Computed values

DFT-r2SCAN gives AlCo$_4$Mn$_2$Si (space group R-3m, rhombohedral) a largest atom-resolved magnetic moment of 2.94 μB, a J$_s$ of 1.18 T, a magnitude of the spin polarisation P at the Fermi energy of 90 % and an energy change from FM to the most stable non-FM ordering of 36 meV per magnetic atom.